{"formula": "tungsten cluster (2 atoms) on SiO₂ (α-cristobalite, (101) surface, 4.9 NH₂ per nm²)", "case": "lowest-energy structure lying parallel to the surface", "xc": "r2SCAN+rVV10", "remark": "the surface is metastable, as it has a lower form; the flat form isn't level", "r_min(W-W) within the cluster [Å]": 2.12, "nearest-neighbor distance to a surface N atom [Å]": 2.23, "Q_Bader of the cluster [e]": 0.05, "net spin magnetisation of the cluster by Hirshfeld partitioning [μB]": 0.1, "adhesion energy relative to the free cluster frozen in its supported geometry (positive = bound) [eV]": 1.89}
{"formula": "2-atom tungsten cluster on an unsupported MoS₂ monolayer with one out of 16 upper-layer S atoms missing", "case": "lowest-energy structure lying parallel to the surface", "xc": "r2SCAN+rVV10", "remark": "the flat form isn't level", "r_min(W-W) within the cluster [Å]": 2.27, "nearest-neighbor distance to a surface S atom [Å]": 2.37, "Q_Bader of the cluster [e]": 0.90, "net spin magnetisation of the cluster by Hirshfeld partitioning [μB]": 1.1, "adhesion energy relative to the free cluster frozen in its supported geometry (positive = bound) [eV]": 6.22}
{"formula": "W 6-atom cluster supported on TiN(111) with a complete F layer occupying the next layer of N sites", "case": "most stable structure that is 3D or stands on the surface", "xc": "r2SCAN+rVV10", "remark": "the heaped form may be barely stable, or a saddle; an idealized termination", "r_min(W-W) within the cluster [Å]": 2.37, "nearest-neighbor distance to a surface F atom [Å]": 2.12, "Q_Bader of the cluster [e]": 1.02, "net spin magnetisation of the cluster by Hirshfeld partitioning [μB]": 0.9, "adhesion energy relative to the free cluster frozen in its supported geometry (positive = bound) [eV]": 2.41}